cobalt nickel silicide (CoNi3Si8) (space group Pmmm, orthorhombic), neutral silicon vacancy defect (next to 2 Co, 2 Ni and 6 Si), 24-atom cell | PBEsol | avg. 1NN radial relaxation around the defect (+ outward, − inward) -0.009 Å | maximum displacement of a host atom from its unrelaxed position 0.046 Å
HfAl3 intermetallic (space group C2/m, monoclinic), neutral aluminum vacancy defect (site 2 of 3), 32-atom cell | r²SCAN | avg. 1NN radial relaxation around the defect (+ outward, − inward) -0.023 Å | maximum displacement of a host atom from its unrelaxed position 0.052 Å
hafnium zirconium titanium oxide (HfZrTi2O8) (space group P2, monoclinic), neutral hafnium antisite on the titanium site (site 2 of 2), 24-atom cell | PBEsol | avg. 1NN radial relaxation around the defect (+ outward, − inward) 0.109 Å | maximum displacement of a host atom from its unrelaxed position 0.121 Å
HfPtS2Se2 (space group Pm), neutral S vacancy (next to 1 Hf and 2 Pt), 24-atom cell | rev-vdW-DF2 | avg. 1NN radial relaxation around the defect (+ outward, − inward) 0.031 Å | maximum displacement of a host atom from its unrelaxed position 0.123 Å
Sr2ZrRuO6 (space group I4/m), neutral Sr vacancy, 30-atom cell | r²SCAN | avg. 1NN radial relaxation around the defect (+ outward, − inward) 0.057 Å | maximum displacement of a host atom from its unrelaxed position 0.266 Å
scandium aluminum oxide (ScAl3O6) (space group P-3m1, trigonal), neutral aluminum antisite on the scandium site, 40-atom cell | PBEsol | avg. 1NN radial relaxation around the defect (+ outward, − inward) -0.131 Å | maximum displacement of a host atom from its unrelaxed position 0.135 Å
lutetium niobium vanadium oxide (Lu2NbVO8) (space group I-4, tetragonal), neutral lutetium vacancy defect (site 1 of 2), 24-atom cell | PBEsol | avg. 1NN radial relaxation around the defect (+ outward, − inward) 0.130 Å | maximum displacement of a host atom from its unrelaxed position 0.257 Å
AlB2-type TiB2 (space group P6/mmm), neutral Ti vacancy, 24-atom cell | r²SCAN | avg. 1NN radial relaxation around the defect (+ outward, − inward) -0.002 Å | maximum displacement of a host atom from its unrelaxed position 0.013 Å
β-InSe (space group P63/mmc), neutral In-on-Se antisite, 32-atom cell | PBE+D3(BJ) | avg. 1NN radial relaxation around the defect (+ outward, − inward) -0.066 Å | maximum displacement of a host atom from its unrelaxed position 0.113 Å
PtCoO2 (space group R-3m), neutral Co-on-Pt antisite, 28-atom cell | PBEsol | avg. 1NN radial relaxation around the defect (+ outward, − inward) -0.088 Å | maximum displacement of a host atom from its unrelaxed position 0.088 Å
ordered PtGe0.375Si0.625 (space group Cm, monoclinic), neutral germanium antisite on the silicon site (next to 1 Ge, 6 Pt and 1 Si), 32-atom cell | r²SCAN | avg. 1NN radial relaxation around the defect (+ outward, − inward) 0.048 Å | maximum displacement of a host atom from its unrelaxed position 0.104 Å
Be4NiSi (space group F-43m), neutral Be-on-Si antisite, 24-atom cell | PBEsol | avg. 1NN radial relaxation around the defect (+ outward, − inward) -0.011 Å | maximum displacement of a host atom from its unrelaxed position 0.024 Å